Within DD-RSH-CAM, vanadium at the Zn position in zinc telluride (remark: this method missed its lab check on levels) is found to have a photoluminescence linewidth at 300 K for recombination of a conduction-band electron with the defect in charge state +1 of 0.28 eV. the reaction AlH3(N(CH3)3)* → AlH3* + N(CH3)3* on Al-terminated γ-TiAl(110) precovered with 8.8 Cl per nm² (simulation cell of 1.37 nm² in the surface plane) was studied in RPBE//rev-vdW-DF2 (remark: the layer has a lower arrangement that the search missed; the surface itself rearranges; counts from the reactant's rearranged layer; the search may have missed a lower arrangement of the layer; may include a further rebuilding of the surface; the layer is metastable; only an estimate, as no saddle converged), where its TS energy vs. gas-phase reactant equals 0.09 eV and its change in transition-state energy from the clean surface, with both energies relative to the gas equals 0.30 eV. Within HISS, missing oxygen atom in amorphous In-Sn oxide with an In-to-Sn atomic ratio of 9:1 (remark: a learned potential made the glass; not checked against measurements) is found to have a SD over sites of the lowest one-hop vacancy diffusion barrier, charge state +2 of 0.31 eV. The etch step (*N)3SiF + HCl(g) → (*N)2SiClF + *NH (HCl breaking the Si-N back bond) on β-phase Si₃N₄ (101̄0) surface functionalized with NH₂ at 4.5 groups/nm² and NH at 4.5 groups/nm² (periodic slab with a lateral area of 1.32 nm²) was studied in HSE06-D3(BJ)//r2SCAN+rVV10 (remark: not checked against measurements), where its product energy minus the sum of the isolated reactant energies equals 0.47 eV and its product energy relative to the separated reactants at the best site found equals 0.26 eV. Within rev-vdW-DF2, the reaction Co(EtCp)2* → Co(cyclo[C(CHCH3)CHCHCHCH])(EtCp)* + H* on Si-terminated CoSi2(111) precovered with 4.0 CH3 per nm² (1.49 nm² cell) (remark: this method missed its lab check on clean surfaces' barriers; any barrier to entering the layer is left out) is found to have a TS energy vs. gas-phase reactant of -0.13 eV. A C atom (bonded to 3 H and Si; one of 6 alike) of intact adsorbed SiMe3(NHSiMe3) on clean Ge(100)-p(2×2) with buckled dimers (surface coverage 0.78 nm⁻²) was studied in r2SCAN ΔSCF on r2SCAN+rVV10 geometries (remark: its lab check passed, but had no case like this), where its C 1s BE (vs. E_vac of the adsorbate-free surface, one-point calibration to experiment) equals 289.46 eV. An O atom (bonded to 2 In and 1 Ga; 3.60 Å from the defect) at an O vacancy (charge 0; the missing O was bonded to 3 In and 1 Ga; nearest metals In at 1.7 Å, Ga at 1.8 Å, In at 2.2 Å, In at 2.6 Å and Ga at 3.0 Å) in amorphous In-Ga oxide (In:Ga = 1:1) was studied in DFT (r2SCAN) (remark: not checked against measurements; a learned potential made the glass; with the core hole its sign may differ), where its initial-state O 1s core-level shift (CLS) from the mean O binding energy in the defect-free film equals -0.42 eV and its initial-state contribution to the O 1s binding energy shift, referenced to the same atom with no defect present equals -0.18 eV. Ce at the Ga position (CeGa) in gallium nitride (net charge +1 e) was studied in PBEsol (partly with r2SCAN force constants) + T-matrix (remark: not checked against measurements; the defect's scattering is probably a little low; a charged defect's resonance can depend on the cell's size), where its lowest resonant phonon-scattering frequency, sharp or broad, from the scattering phase shifts equals 2.1 THz. gaseous CuI2 (name: copper diiodide) was studied in binary-encounter-Bethe (BEB) theory on G0W0 levels//ωB97X-D3(BJ) (remark: not checked against measurements), where its electron-impact total ionization cross section (TICS) at 10 eV equals 0.126 Å², its electron-impact total ionization cross section (TICS) at 12 eV equals 1.51 Å², its electron-impact total ionization cross section (TICS) at 15 eV equals 4.02 Å², its electron-impact total ionization cross section (TICS) at 20 eV equals 7.18 Å², its electron-impact total ionization cross section (TICS) at 30 eV equals 11.0 Å² and its electron-impact total ionization cross section (TICS) at 50 eV equals 13.4 Å². a Ge dangling bond (backed by three O) with added O near the interface of GeO2 on Ge(001) (3.6 Å from interface 2 on the amorphous GeO₂ side) was studied in hybrid DFT (HSE06) (remark: one site in one model; a nearby site is lower; a lower state of another sort isn't counted; the site was built around H, so may be tight; a lower structure may be missing; the passivant also bonds to other atoms; its rebonding leaves an atom further out short of a bond; not checked against measurements), where its binding energy of O relative to a free O atom (positive if bound), charge state 0 before and after binding equals 5.15 eV and its O detachment energy to a free atom (electron chemical potential at Ge midgap, positive if bound) equals 5.15 eV. Within DFT-PBEsol, the band of the bend of OH bonded to Si (mixed with the Si-O stretch of OH bonded to Si; motion of the slab's own bonds; the highest in wavenumber of 3 such; one mode per cell) at the reacting site after the step Ta-O-H* + HfCl4 → Ta-O-HfCl3* + HCl (earlier: TaCl5 binds at O-H and loses Cl as HCl, then H2O replaces the grafted group's Cl with OH, releasing HCl (four times)) on α-cristobalite SiO₂(101) surface with 4.9 single silanol groups per nm² (lateral cell size 1.6 nm²) (remark: not checked against measurements; the product may have lower forms; rough, from few k-points) is found to have an absolute IR intensity A per cell (E ∥ surface, both directions summed) of 190 km/mol. Within ωB97X-D3(BJ), the transition state of the gas-phase protolysis AlH(CH3)(OH) + H2O → AlH(OH)2 + CH4 (singlet path) is found to have an absolute frequency of the imaginary mode of 1285 cm^-1, a r(Al–H) for the extra bond linking the two reactants of 1.80 Å, a Mayer bond order of the additional Al–H bond between the two reactants of 0.15 and a net Hirshfeld charge on the first reactant moiety of -0.04 e.